First-principles data

An O atom (bonded to 1 Ga and 2 Zn; 3.71 Å from the defect) at interstitial H (charge +1; as a hydroxyl; nearest metals Ga at 2.4 Å, Zn at 2.5 Å, Zn at 2.7 Å, Zn at 2.7 Å and Zn at 3.2 Å) in amorphous InGaZnO4 of low density (4.75 g/cm³) was studied in LAK on r2SCAN geometries (remark: such values missed their lab check; a learned potential made the glass), where its NQCC C_Q for ¹⁷O equals 5.07 MHz.